Calculated properties

PbCaSO$_6$ [P312] was studied in HISS+SOC, where its lowest optical phonon at the zone centre (negative if imaginary) equals 83.10 cm⁻¹.

Sn$_2$PtS$_5$Se [P3m1] was studied in MACE-MPA-0+D3(BJ) (machine-learned potential), where its lowest optical phonon at the zone centre (negative if imaginary) equals 21.35 cm⁻¹.